DFT results

PET-OMat-S (machine-learned potential) run on tetragonal Bi2O2Se [I4/mmm, No. 139], +0.5% uniaxial strain along [100] finished: strain energy Es = 0.142 meV/atom, uniaxial stress (tension positive) = 0.525 GPa
r²SCAN run on Be4SeS3 [I4mm] finished: directional harmonic mean hole mass ⟨1/mh*⟩⁻¹ = 0.592 m_e
PBEsol run on orthorhombic ZnAsS [Pmn21, No. 31] finished: polycrystalline longitudinal sound velocity = 4.610 km/s, transverse acoustic velocity vT in polycrystalline form = 2.341 km/s, θD from elastic constants = 296.6 K
HSE06 run on tetragonal CdSnAs2 [P-4m2, No. 115], +1.2% biaxial strain in the (001) plane finished: computed bandgap energy = 0.00 eV; vs measured: unstrained CdSnAs2 (chalcopyrite, I-42d): band gap = 0.26 eV (0 K)
PBEsol run on Mg2Hf3Cu [P4/mmm] finished: lowest zone-centre optic mode frequency (negative when imaginary) = 58.89 1/cm
SevenNet-0 (machine-learned potential) run on tetragonal Pt4NbV3 [I4/mmm, No. 139] finished: stiffness matrix element C44 = 98.20 GPa, VRH Poisson's ratio = 0.417, polycrystalline longitudinal sound velocity = 4.675 km/s, transverse acoustic velocity vT in polycrystalline form = 1.764 km/s, θD from elastic constants = 241.1 K
PBEsol run on rhombohedral Li2HfBr6 [R-3, No. 148] finished: directional harmonic mean hole mass ⟨1/mh*⟩⁻¹ = 1.081 m_e, GH = 5.90 GPa, polycrystalline Young's modulus (Hill) = 14.62 GPa, stiffness matrix element C11 = 38.08 GPa, stiffness matrix element C12 = 10.36 GPa, stiffness matrix element C13 = 1.61 GPa
PBEsol run on rhombohedral RbClF2 [R-3m, No. 166] finished: cell volume per atom = 25.8 Å^3/atom